Simulation summary

H at an O vacancy near the interface of SiO2 with Si-strained Si0.75Ge0.25(001), depth in a-SiO2 = 0.4 Å, relative to interface 1 | HSE06 hybrid DFT (remark: one site in one model; shallow levels aren't counted; its depth differs with its charge) | q(EF = E_VBM), Si0.75Ge0.25: 1 e | favored charge state under n-type-limit conditions, EF = EC of Si0.75Ge0.25: 0.00 e